Calculations on KV4Ni3O12 (potassium vanadium nickel oxide) (space group R-3) with PBE+U yield a cell length a of 10.45 Å and a lattice constant c of 6.523 Å.
Calculations on CdZnB4H16 (space group Cmm2) with HSE06 yield a calculated minimum direct band gap of 5.023 eV.
Calculations on BaCa2PbO (space group P4/mmm) (+0.5% biaxial strain in the (100) plane) with PBE yield a min. optical phonon freq. at Γ (imag. as negative) of 40.42 cm-1.
Measurements on unstrained ZnSnAs2 (I-42d) find a transverse speed of sound of 2.49 km/s and a Debye temperature of 271 K (from data near 4 K, thermal conductivity). With PET-OMat-S (machine-learned potential), we obtain for zinc tin arsenide (space group I-42d) (same cell size and shape as ZnGeAs2) a single-crystal elastic constant C44 of 39.50 GPa, a Poisson's ratio (Voigt–Reuss–Hill average) of 0.356, a longitudinal wave speed c_L in a polycrystal of 4.590 km/s, a transverse sound velocity v_t of the polycrystalline aggregate of 2.173 km/s and a Debye temperature from elastic constants of 253.9 K.